Computed values

With HSE06, we obtain for IrIn2BiO8(010) in Cmmm, orthorhombic (6.9 Å film) (remark: not the ground state) a calculated E_gap of 1.61 eV.
Calculations on AcTlSe2(11-20) in R-3m, rhombohedral (4.5 Å film) with r2SCAN yield a surface energy γ of 0.47 J m-2.
With PBEsol, we obtain for K2AgAuS2(010) in C2/m, monoclinic (9.5 Å film) a surface energy γ of 0.19 J m-2.
Calculations on a neutral Zn-on-Si antisite in BaZn2GeSi in I4mm, tetragonal (25-atom cell, from the pure elements) with r2SCAN+SOC yield an E_f of 0.23 eV.
With PET-OMat-S+D3(BJ) (machine-learned potential), we obtain for a neutral Br monovacancy in Sr2SbBr in R-3m, rhombohedral (28-atom cell, from the pure elements) an E_f of 4.36 eV.
With r2SCAN, we obtain for Sr2In2Al in C2/m, monoclinic a closest atom–atom distance of 2.842 angstrom.
With rSCAN, we obtain for Ga4NPAs2 in I-42m, tetragonal (remark: doubtful: it includes the strain energy of another functional's geometry) a formation energy of -0.38 eV/atom.
With SCAN, we obtain for Ta2Nb2As3P5 in P1 (remark: doubtful: it includes the strain energy of another functional's geometry) a formation energy of -0.64 eV/atom.
Calculations on TiTa(010) in Cmmm, orthorhombic (8.0 Å film) with HISS yield a work function of 3.18 eV.
Calculations on La4In3GaO12 in P-1 with PBEsol yield an alloy formation enthalpy from the Pnma parent compounds LaInO3 and LaGaO3 of 15.27 meV per atom.
With HSE06, we obtain for a substitutional Ta impurity at the vanadium site (next to 3 N) in V8Ga2C3N3 in P-3m1, trigonal (4.17% Ta) (remark: doubtful: the cells may differ in a second way, such as a distortion that only some of them made, so their differences needn't come from the stated change) a N(E) within ~0.4 eV of EF of 0.365 states/eV per atom.
Calculations on CaMg3Cu3(0001) in P63/m, hexagonal (4.2 Å film) with HSE03 (remark: doubtful) yield a N(E) within ~0.2 eV of EF of 0.397 states/eV per atom.